First-principles data

Formula	Space group	Case	Method	Remark	Result
cubic magnesium tin fluoride (MgSnF6)	Fm-3m	at 4 GPa	DFT-r2SCAN	-	lattice constant a 7.764 angstrom; ρ_calc 3.647 g cm⁻³; average nearest-neighbor distance 1.936 angstrom; minimum first-shell distance around Mg 1.934 angstrom; distance from magnesium to the furthest atom in its first coordination sphere 1.934 angstrom; change in cell volume -4.271 %
MgLaNS	P4/mmm	-	DFT (LDA)	-	minimum optical phonon frequency ω_min at the Γ point (imaginary modes negative) -346.1 1/cm
LiNbO3	P4mm	-	HSE06+BSE	-	median photon energy of the optical transitions 7.342 eV
tetragonal hafnium zirconium oxide (Hf3ZrO8)	P-4m2	-1.5% biaxial strain in the (100) plane	DFT-r2SCAN	-	minimum optical phonon frequency ω_min at the Γ point (imaginary modes negative) -46.07 1/cm
orthorhombic B2 N1 P1	Pmc21	-	GFN1-xTB (tight binding)	without LO-TO splitting	highest-frequency Γ mode without LO–TO splitting 922 1/cm
monoclinic As3 Nb3 P1 Sb2 Ta3	C2	-	vdW-DF2	-	minimum optical phonon frequency ω_min at the Γ point (imaginary modes negative) 72.61 1/cm
D022 VNi3	-	+3.38% shear strain between [100] and [001]	SG4	without LO-TO splitting	highest-frequency Γ mode without LO–TO splitting 281 1/cm
HfZrN2O	I4mm	+0.5% uniaxial strain along [110]	DFT-HSE06	-	calculated Eg 2.6 eV
In3Al2GaSb6	P31m	+1.5% biaxial strain in the (0001) plane, other dimensions held	DFT-PBEsol	without LO-TO splitting	highest-frequency Γ mode without LO–TO splitting 288 1/cm
cubic iridium germanide (IrGe2)	Fm-3m	-	r2SCAN+rVV10	-	volume 17 Å³/atom
monoclinic Ag2 Hg1 S1 Sn1 Te3	Cm	at 4 GPa	DFT-HSE06	-	calculated Eg 0.9 eV
Ba2SrMg	F-43m	-	DFT-r2SCAN	-	volume 47 Å³/atom
NiPdIn4	P4/mmm	-	DFT (LDA)	-	enthalpy of formation -0.3 eV per atom
orthorhombic Ge1 Pb2 Se1 Te2	Imm2	-	PET-OMat-S (machine-learned potential)	-	volume 32 Å³/atom
tetragonal Cd4 S1 Se2 Te1	P-4m2	-	DFT-r2SCAN	without LO-TO splitting	highest-frequency Γ mode without LO–TO splitting 248 1/cm
trigonal Cu3 In3 S5 Se1	P31m	-	DFT-PBEsol	-	DOS near EF (about ±0.4 eV) 0.147 states/eV per atom; arithmetic mean of the Voigt and Reuss shear moduli 20.35 GPa; isotropic Young's modulus in the Voigt–Reuss–Hill (VRH) scheme 55.65 GPa; c11 99.40 GPa; c12 59.14 GPa; c13 45.53 GPa